DFT results

r2SCAN run on amorphous-phase InGaZnO4, O atom (bonded to 1 In, 1 Ga and 1 Zn; 2.76 Å from the defect) at an O vacancy holding one H (charge -1; as H on metal; the missing O was bonded to 1 Ga and 2 Zn; nearest metals Ga at 1.7 Å, Zn at 1.9 Å, Zn at 2.1 Å, Ga at 3.2 Å and Ga at 3.6 Å) (remark: not checked against measurements; a learned potential made the glass; it may ionize in a larger cell; metals trap two of the electrons, and in HSE06 such forms are almost never as stable as charge +1; without the cell's charged background, about 0.2 eV higher per unit of positive charge; with the core hole its sign may differ) finished: initial-state O 1s binding-energy shift (relative to its element's mean in the defect-free film) = -0.04 eV, initial-state O 1s binding-energy shift (relative to the same atom without the defect) = -0.26 eV
binary-encounter-Bethe (BEB) theory on Hartree-Fock orbitals with an ωB97M-V threshold run on gaseous TeH(SMe), name: hydrido(methanethiolato)tellurium (remark: not checked against measurements) finished: peak total electron-impact ionization cross section = 12.3 Å², electron energy at the peak of the ionization cross section = 59 eV
RPBE//r2SCAN+rVV10 run on β-PbF2(111) slab, reaction Pb* + 2 F* + Al(CH3)3(g) → Pb vacancy + PbF(CH3)(g) + AlF(CH3)2(g) at a top Pb atom (originally bonded to 7 F), 1.35 nm² supercell (remark: r2SCAN+rVV10 missed its lab check on which materials etch; the vacancy's form may be peculiar to r2SCAN+rVV10) finished: overall reaction energy per atom removed = 2.46 eV
HSE06+D3(BJ) run on V_O near the a-HfO2/1L-MoS2 interface, at a depth of 2.1 Å in amorphous HfO2 from interface 1, 3-fold coordinated by Hf (remark: one site in one model; shallow levels aren't counted; a lower structure may be missing) finished: stable charge across the gap of monolayer MoS2 = 2 e